Simulation summary

3C-SiC, Ca at the Si position, charge -1, 1 unpaired electron; r2SCAN + T-matrix (remark: not checked against measurements; the defect's scattering is probably a little low; a charged defect's resonance can depend on the cell's size; leaves out scattering by the defect's spin or reorientation); lowest resonant phonon-scattering frequency, sharp or broad, from the scattering phase shifts: 4.9 THz